Formula  System  Method  Remark  Log10 of an upper bound on the rate constant in s⁻¹ (300 °C, in 100 Pa of N2)
gas-phase reaction Al(dmap)I2 → Al(dmap)I + I  dmap: 1-dimethylamino-2-propoxide  a collision-limit estimate on ωB97M(2)//PBE0-D3(BJ) with Lindemann falloff  not checked against measurements  -16.6
gas-phase reaction WO2I2 → WOI2 + O  -  a collision-limit estimate on CCSD(T)//PBE0-D3(BJ) with Lindemann falloff  not checked against measurements  -43.6
gas-phase reaction cyclo[CH(CH3)CH2CH2CH2CH2CH2] → cyclo[C(CH3)CH2CH2CH2CH2CH2] + H  -  a collision-limit estimate on ωB97M(2)//PBE0-D3(BJ) with Lindemann falloff  not checked against measurements  -19.8
the gas-phase reaction Al(CH3CH(CH2)CH3)Cl2 → Al(CH3CHCH2)Cl2 + CH3  -  a collision-limit estimate on ωB97M(2)//PBE0-D3(BJ) with Lindemann falloff  not checked against measurements  -11.9
gas-phase reaction Al(iPr-amd)I2 → Al(iPr-amd)I + I  iPr-amd: N,N'-diisopropylacetamidinate  a collision-limit estimate on CCSD(T)//PBE0-D3(BJ) with Lindemann falloff  not checked against measurements  -16.3
the gas-phase reaction WOBr2 → WOBr + Br  -  a collision-limit estimate on PBE0-D3(BJ) with Lindemann falloff  not checked against measurements; a ground state's spin is unsure  -21.7
the gas-phase reaction Cu(hfac)2 → Cu(CF3C(O)CHCO)(hfac) + CF3  hfac: hexafluoroacetylacetonate  a collision-limit estimate on ωB97M(2)//PBE0-D3(BJ) with Lindemann falloff  not checked against measurements  -3.4
gas-phase reaction Ir(C2H4)2Cp → Ir(C2H4)Cp + C2H4  -  a collision-limit estimate on CCSD(T)//PBE0-D3(BJ) with Lindemann falloff  not checked against measurements  -0.1
gas-phase reaction Ni(CH2CHCH2)Cp → NiCp + CH2CHCH2  -  a collision-limit estimate on CCSD(T)//PBE0-D3(BJ) with Lindemann falloff  not checked against measurements; a large T1 diagnostic; the program warned about an electronic state  -12.5
gas-phase reaction N2O → N2 + O  -  a collision-limit estimate on ωB97M-V//PBE0-D3(BJ) with Lindemann falloff  not checked against measurements; the products need a change of spin  -5.3
gas-phase reaction SiH3OCH3 → SiH2OCH3 + H  -  a collision-limit estimate on PBE0-D3(BJ) with Lindemann falloff  not checked against measurements  -16.3
gas-phase reaction CuCl → Cu + Cl  -  a collision-limit estimate on r2SCAN-D4//PBE0-D3(BJ) with Lindemann falloff  not checked against measurements  -26.8
the gas-phase reaction Al(N(CH3)2)2F → Al(N(CH3)2)2 + F  -  a collision-limit estimate on PBE0-D3(BJ) with Lindemann falloff  not checked against measurements  -40.9
gas-phase reaction MoOF2 → MoOF + F  -  a collision-limit estimate on ωB97M-V//PBE0-D3(BJ) with Lindemann falloff  not checked against measurements  -35.3
the gas-phase reaction BH3 → BH2 + H  -  a collision-limit estimate on r2SCAN-D4//PBE0-D3(BJ) with Lindemann falloff  not checked against measurements  -26.8
gas-phase reaction MoCp(CO)2(NO) → Mo(CO)2(NO) + Cp  -  a collision-limit estimate on r2SCAN-D4//PBE0-D3(BJ) with Lindemann falloff  not checked against measurements  -22.0